First-principles data

Task: estimate the SOGGA result for Ba4Ra2As3I3 (P-1, No. 2) (remark: doubtful).
Answer: electron band mass 0.42 m₀

Task: estimate the B1WC result for SbPO4 (antimony(III) phosphate) (Cmcm, No. 63).
Answer: computed bandgap 4.97 eV

Task: estimate the r2SCAN+D3(BJ) result for InAlO3 (Cmc2_1, No. 36).
Answer: a-axis length 3.204 Å, unit-cell edge length b 14.84 Å, lattice parameter c 5.082 Å, density 5.217 g/cc, average distance from each atom to its closest neighbor 1.841 Å and average distance d_avg from Al to the 4 nearest atoms 1.787 Å

Task: estimate the DFT-r2SCAN result for MgZn2SeTe2 (Imm2, No. 44).
Answer: average volume per atom 28.0 Å3/atom

Q: What does PET-OMat-S (machine-learned potential) give for wurtzite CdSe (P63mc) (+1% biaxial strain in the (10-10) plane, other dimensions held)?
A: The strain energy is 1.859 meV/atom and the average of the two in-plane principal stresses (tension taken as positive) is 0.960 GPa.

Q: What does HSE06+D3(BJ) give for BiSb3Se4Te2 (Cm, No. 8)?
A: The E_f is -0.26 eV per atom.

Q: What does DFT-HSE06 give for Be2CdZnSe2S2 (C2, No. 5)?
A: The computed bandgap is 3.37 eV.

Task: estimate the rev-vdW-DF2 result for Hf4SnPbAs6 (I-42m).
Answer: density of states within about 0.4 eV of the Fermi energy 0.410 states/eV per atom

Task: estimate the GAM result for MgHgZnCdTe4 (Cm) (-3% biaxial strain in the (010) plane) (remark: without LO-TO splitting).
Answer: ω_max(Γ) 228 cm^-1

Q: What does LDA (VWN) give for RuCuIr2 (Fm-3m)?
A: The magnetic moment per atom is 0.29 Bohr magnetons per atom.

Q: What does DFT-HSE06 give for Ga3AlPAs3 (P3m1, No. 156)?
A: The E_f is -0.50 eV per atom.

Task: estimate the DFT (LDA) result for V4NbGe4 (I4/m, No. 87).
Answer: density of states within about 0.2 eV of the Fermi energy 0.917 states/eV per atom